Calculated properties

monoclinic ordered Cd₀.₇₅Hg₀.₂₅Te₀.₇₅S₀.₂₅ (Cm, monoclinic) was studied in GGA-PBEsol, where its avg. distance from Te to its 4 NNs equals 2.799 Å and its avg. distance from S to its 4 NNs equals 2.598 Å.

Within SevenNet-0 (machine-learned potential), vacancy-ordered double perovskite Rb₂HfCl₆ (Fm3̄m, cubic) is found to have a formation enthalpy of -2.08 eV atom⁻¹.